Calculated properties

gas-phase dissociative ionization e⁻ + Co(CO)(NO)(PMe3) → Co(CO)(PMe3)⁺ + NO + 2 e⁻; r2SCAN-D4//ωB97X-D3(BJ) (remark: not checked against measurements); thermochemical threshold energy at 0 K 8.44 eV
gas-phase dissociative ionization of WOCl4(py) forming the WCl4(py)⁺ fragment ion and neutral atomic O plus 2 e⁻, py: pyridine; B2GP-PLYP-D3(BJ)//ωB97X-D3(BJ) (remark: not checked against measurements); thermochemical threshold energy at 0 K 13.29 eV
gas-phase dissociative ionization e⁻ + TeMe(OSiMe3) → TeMe⁺ + OSiMe3 + 2 e⁻; r2SCAN-D4//ωB97X-D3(BJ) (remark: not checked against measurements); thermochemical threshold energy at 0 K 10.89 eV
gas-phase dissociative ionization e⁻ + Hf(NiPr2)(OMe)3 → Hf(OMe)3 + NiPr2⁺ (rearranged) + 2 e⁻; ωB97M-V//ωB97X-D3(BJ) (remark: not checked against measurements); thermochemical threshold energy at 0 K 8.62 eV
e⁻ + ZrCl3(hexafluoroacetylacetonate) → ZrCl3 + rearranged hexafluoroacetylacetonate⁺ + 2 e⁻ in the gas phase, hfac: hexafluoroacetylacetonato; PBE0-D3(BJ)//ωB97X-D3(BJ) (remark: not checked against measurements); thermochemical threshold energy at 0 K 15.05 eV
gas-phase dissociative ionization e⁻ + ZrH(iPr)3 → ZrH(iPr)2 + iPr⁺ + 2 e⁻; ωB97M-V//ωB97X-D3(BJ) (remark: not checked against measurements); thermochemical threshold energy at 0 K 9.99 eV
gas-phase dissociative electron attachment e⁻ + RhCp(NH3) → RhCp⁻ + NH3; CCSD(T)//ωB97X-D3(BJ) (remark: not checked against measurements); thermochemical threshold energy at 0 K 0.40 eV
gas-phase ion-pair formation e⁻ + Co(tBu-dad)2 → Co(tBu-dad)⁺ + tBu-dad⁻ + e⁻, tBu-dad: 1,4-di-tert-butyl-1,4-diazabutadiene; PBE0-D3(BJ)//ωB97X-D3(BJ) (remark: not checked against measurements); thermochemical threshold energy at 0 K 8.48 eV